r2SCAN ΔSCF gives a Ga atom (with a share of the trapped electrons; neighbours O at 1.83, 1.87 and 1.89 Å; nearest metal Ga at 2.32 Å; 4.73 Å from the defect) at an O vacancy holding one H (charge -1; as H on metal; the missing O was bonded to 3 Ga; nearest metals Ga at 1.8 Å, Ga at 1.8 Å, Ga at 2.5 Å, Ga at 3.4 Å and Ga at 3.7 Å) in a-Ga-Zn-O (cation ratio Ga:Zn = 5:1) (remark: not checked against measurements; a learned potential made the glass; metals trap two of the electrons; without the cell's charged background, about 0.2 eV higher per unit of positive charge) a Ga 2p core-level binding energy shift relative to the Ga average in the defect-free film of -1.12 eV.

LAK ΔSCF on r2SCAN geometries predicts that a Ga atom (neighbours O at 1.88, 1.89, 1.90 and 2.00 Å; H at 1.77 Å; nearest metal In at 2.96 Å; 1.77 Å from the defect) at interstitial H (charge -1; as H on metal; nearest metals Ga at 1.8 Å, In at 1.9 Å, Ga at 2.5 Å, Ga at 2.9 Å and Ga at 3.1 Å) in a-In-Ga-O (cation ratio In:Ga = 2:1) (remark: not checked against measurements; a learned potential made the glass; usually not the lowest form at this charge; without the cell's charged background, about 0.2 eV higher per unit of positive charge) has a Ga 2p core-level binding energy shift relative to the Ga average in the defect-free film of -0.29 eV.